First-principles data

With LAK on r2SCAN geometries, we obtain for an O atom (neighbours Ga at 1.90 Å (which has 5 O), In at 2.09 Å (6 O), In at 2.10 Å (5 O); 2.55 Å from the defect) at an O vacancy (charge +2; the missing O was bonded to 2 In and 1 Zn; nearest metals Zn at 2.1 Å, In at 2.2 Å, In at 2.4 Å, Ga at 3.1 Å and Ga at 3.4 Å) in glassy InGaZnO$_4$ (remark: such values missed their lab check; a learned potential made the glass) a ¹⁷O quadrupolar coupling constant C_Q of 3.90 MHz and an electric-field-gradient (EFG) asymmetry η of 0.86.